First-principles data

hydroxylated α-cristobalite SiO2(101) (4.9 OH/nm², as single silanols) with 0.6 HCl/nm² added, recoil ejection of SiCl from the surface, T = 0 K, supercell area 1.63 nm², outward normal recoil of the whole SiCl species, with its Si atom 3.51 Å deeper than the topmost atom and 3 Si–O bonds to the surface by r²SCAN molecular dynamics (remark: not checked against measurements; it's so stretched that it may come apart) => outward kinetic energy left to the SiCl once it has escaped (estimated after a recoil of 41.5 eV) 15.93 eV